Within PBEsol, ordered RhIn0.5Ga0.5(1 1 0) surface (P4/mmm) is found to have a specific surface energy of 1.6 J m-2.